First-principles data

1. NaHgScBr6 (space group P-31c): r2SCAN+rVV10 electric field gradient (EFG) V<sub>zz</sub> at mercury nuclei 1.62 ×10²¹ V/m², asymmetry parameter η of the Hg EFG tensor 0.00